crystal, system, theory, result
intermediate of the gas-phase ligand exchange Ir(acac)(CO)2 + TiCl4 → IrCl(CO)2 + Ti(acac)Cl3, "singlet, with both the old and the new bonds; acac: acetylacetonate", ωB97X-D3(BJ), titanium–oxygen distance for the bond that the reaction forms 1.91 Å; MBO(Ti–O) for the bond formed during the reaction 0.94
first intermediate in the aqueous cleavage of the Ti-O bond of TiF3-OSi(OH)3 (a cluster model of a silicate of Ti) by H3PO4, "3 further explicit waters, etchant at 1 mol/L, a path on which the metal first binds the new group; at this point: with the bond whole and a new group other than water on the metal", B3LYP-D4/C-PCM, Ti–O distance to the leaving group 1.812 Å